Calculated properties

DFT (LDA) predicts that a sulfur-on-selenium substitution in LiHSe (Cc) (1/24 substitution) has a theoretical largest gap near EF of 2.517 eV and a theoretical energy gap between occupied and unoccupied states of 2.517 eV.